Computed values

## IrPtSn4 (P4/mmm), (101) surface, 3.7 Å film
r²SCAN+rVV10 results
calculated band gap Eg: 0.00 eV

## TlCs2As (Amm2)
HSE12 results
calculated band gap Eg: 0.85 eV

## LaGa3 (C2/m), (001) surface, 13.9 Å film
HSEsol results
calculated band gap Eg: 0.00 eV

## AlGa2CuSr (I-4m2), (100) slab, 8.4-Å-thick slab
r²SCAN+SOC results
calculated band gap Eg: 0.00 eV